First-principles data

LAK on r2SCAN geometries run on P-4m2 GaAlAs2 with 3.4×10²⁰ Zn atoms/cm³ occupying 3.12% of the Al positions, long-range-ordered alloy, regularly spaced neutral dopants, constrained to the pristine r2SCAN cell, no SO coupling (remark: the same calculation in HSE06 missed its lab check) finished: calculated E_g(charged) − E_g(neutral) for the undoped host with as many holes in jellium = 0.004 eV, optical band gap widening (undoped host, same hole concentration, jellium background) = 0.156 eV, hole optical mass in the jellium-doped pure host at equal carrier density = 0.484 m0, unscreened plasma frequency ħω_p (undoped host, same hole density, compensating jellium) = 0.988 eV
LAK on r2SCAN geometries run on 7.6×10²⁰ cm⁻³ B-doped SiC (polytype 3C, F-43m, Si-site dopant fraction 1.56%), periodic dopants in charge state q = 0, undoped lattice parameters from r2SCAN, w/o SOC (remark: the same calculation in HSE06 missed its lab check) finished: calculated E_g(charged) − E_g(neutral) for the undoped host with as many holes in jellium = 0.021 eV, hole optical mass in the jellium-doped pure host at equal carrier density = 0.693 m0, unscreened plasma frequency ħω_p (undoped host, same hole density, compensating jellium) = 1.23 eV
TASK on r2SCAN geometries run on Pmc21 MgZnO2 doped with 1.3×10^21 cm^-3 Si on Mg sites (6.25% substitution), long-range-ordered alloy, regularly spaced neutral dopants, constrained to the pristine r2SCAN cell, no SO coupling (remark: the same calculation in HSE06 missed its lab check) finished: calculated electron-induced band gap change in the pristine host (jellium model, equal carrier density) = -0.182 eV, increase in the optical gap ΔE_g,opt (undoped host, equal electron density in jellium) = 1.354 eV, electron optical effective mass (undoped host, same electron concentration, jellium background) = 0.593 m0, unscreened plasma frequency of the undoped host with the same number of electrons in a jellium background = 2.48 eV
LAK on r2SCAN geometries run on cubic SrTiO3 (Pm-3m) with Cl on 1.23% of the O sites (6.2×10²⁰ cm⁻³), periodic array of neutral dopants, at the undoped r2SCAN lattice, no spin-orbit coupling (remark: the same calculation in HSE06 missed its lab check; forms that distort the whole host were lower) finished: calculated electron-induced band gap change in the pristine host (jellium model, equal carrier density) = 0.053 eV, electron optical effective mass (undoped host, same electron concentration, jellium background) = 0.750 m0, unscreened plasma frequency of the undoped host with the same number of electrons in a jellium background = 1.07 eV